Simulation summary

hybrid DFT (HSE06) run on rutile TiO2 (space group P42/mnm), Co on Ti's site, charge +1, spin 1, about C1 symmetry, nucleus: Ti with 6 O at 1.82 to 2.17 Å, 2.17 Å from the atom with the most spin (remark: not checked against measurements; this charge is never the stable one; the sign means little, as η is near 1) finished: e²qQ/h of ⁴⁷Ti = 26.4 MHz, asymmetry parameter η = 0.96
PBEsol on HSE06 geometries run on tetragonal strontium titanium trioxide, Pd atom occupying a Ti lattice site (PdTi), charge -2, spin 1, about Ci symmetry, nucleus: Ti with 6 O at 1.80 to 2.02 Å, 3.9 Å from the atom with the most spin, mean of 4 alike (remark: not checked against measurements; some of the distortion may be the host's own) finished: e²qQ/h of ⁴⁷Ti = -26.5 MHz
hybrid DFT (HSE06) run on monoclinic hafnium(IV) oxide, Zr-Ti pair (ZrHf–TiHf), charge +1, spin 1/2, about C1 symmetry, nucleus: Ti with 7 O at 1.88 to 2.24 Å, part of the defect, 2.06 Å from the atom with the most spin (remark: not checked against measurements) finished: e²qQ/h of ⁴⁷Ti = 11.1 MHz, asymmetry parameter η = 0.18